Crystal	System	Functional	Remark	Result
adsorbate-free W(110) surface	ordered monolayer of the carboxylic acid C11H5F17O2 (R-COOH → RCOO* + ½ H2, R = 1H,1H,2H,2H-perfluorodecyl), coverage 2.36 molecules nm⁻², 1 per surface cell	BEEF-vdW on rev-vdW-DF2 geometries	this kind of calculation missed its lab check; such changes were mostly too negative; a carboxylate has bent over, and binds through its carbon too	change in work function on coating 0.00 eV
bare Ir(111)	ordered monolayer of the alcohol C8H18O (R-OH → RO* + ½ H2, R = octyl), 3.93 molecules per nm², 1 per cell	rev-vdW-DF2	this kind of calculation missed its lab check; such changes were mostly too negative	change in work function on coating -1.24 eV
adsorbate-free Co(0001) surface	ordered monolayer of the phosphonic acid C10H6F17O3P (R-PO(OH)2 → RPO3H* + ½ H2, R = 1H,1H,2H,2H-perfluorodecyl), coverage 3.17 molecules nm⁻², 1 per surface cell	optB88-vdW on rev-vdW-DF2 geometries	this kind of calculation missed its lab check; such changes were mostly too negative; noisy by about 0.05 eV	change in work function on coating 0.05 eV
adsorbate-free Au(111) surface	ordered monolayer of the carboxylic acid C7H5F9O2 (R-COOH → RCOO* + ½ H2, R = 1H,1H,2H,2H-perfluorohexyl), coverage 2.29 molecules nm⁻², 1 per surface cell	optB88-vdW on rev-vdW-DF2 geometries	this kind of calculation missed its lab check; such changes were mostly too negative; noisy by about 0.05 eV; without the herringbone reconstruction	change in work function on coating 0.62 eV
bare α-Al2O3(1-102)	ordered monolayer of the thiol C10H5F17S (R-SH → RS* + H*, R = 1H,1H,2H,2H-perfluorodecyl, H* on a surface anion), 3.08 molecules per nm², 3 per cell	rev-vdW-DF2	this kind of calculation missed its lab check; such changes were mostly too negative	change in work function on coating (the step in the vacuum level, with no band bending) 1.16 eV
adsorbate-free Ag(111) surface	ordered monolayer of the alkyne C20H38 (R-C≡CH → RCC* + ½ H2, R = octadecyl), coverage 4.63 molecules nm⁻², 1 per surface cell	optB88-vdW on rev-vdW-DF2 geometries	this kind of calculation missed its lab check; such changes were mostly too negative; noisy by about 0.05 eV	change in work function on coating -1.56 eV
bare monoclinic ZrO2(-111)	ordered monolayer of the carboxylic acid C13H23F3O2 (R-COOH → RCOO* + H*, R = 12,12,12-trifluorododecyl, H* on a surface anion), 4.51 molecules per nm², 2 per cell	r²SCAN+rVV10 on rev-vdW-DF2 geometries	this kind of calculation missed its lab check; such changes were mostly too negative	change in work function on coating (the step in the vacuum level, with no band bending) 1.51 eV
adsorbate-free Pt(111) surface	ordered monolayer of the phosphonic acid C6H7O3P (R-PO(OH)2 → RPO3H* + ½ H2, R = phenyl), coverage 5 molecules nm⁻², 2 per surface cell	r²SCAN+rVV10 on rev-vdW-DF2 geometries	this kind of calculation missed its lab check; such changes were mostly too negative; includes a rearrangement of the surface	change in work function on coating -2.59 eV
bare Ru(10-10)	ordered monolayer of the phosphonic acid C12H27O3P (R-PO(OH)2 → RPO3H* + ½ H2, R = dodecyl), 3.49 molecules per nm², 2 per cell	BEEF-vdW on rev-vdW-DF2 geometries	this kind of calculation missed its lab check; such changes were mostly too negative	change in work function on coating -1.10 eV
bare tetragonal SrTiO3(001), TiO2-ended	ordered monolayer of the amine C4H11N (R-NH2 → RNH2*, R = butyl), coverage 4.95 molecules nm⁻², 3 per surface cell	rev-vdW-DF2	this kind of calculation missed its lab check; such changes were mostly too negative	change in work function on coating (the step in the vacuum level, with no band bending) -2.85 eV
pristine AlN(10-10)	ordered monolayer of the carboxylic acid C3H6O2 (R-COOH → RCOO* + H*, R = ethyl, H* on a surface anion), coverage 2.59 molecules nm⁻², 2 per surface cell	optB88-vdW on rev-vdW-DF2 geometries	this kind of calculation missed its lab check; such changes were mostly too negative	change in work function on coating (the step in the vacuum level, with no band bending) -1.63 eV
adsorbate-free Al(111) surface	ordered monolayer of the phosphonic acid C18H39O3P (R-PO(OH)2 → RPO3* + H2, R = octadecyl), coverage 4.15 molecules nm⁻², 2 per surface cell	r²SCAN+rVV10 on rev-vdW-DF2 geometries	this kind of calculation missed its lab check; such changes were mostly too negative; a thicker slab binds a little more weakly	change in work function on coating -1.21 eV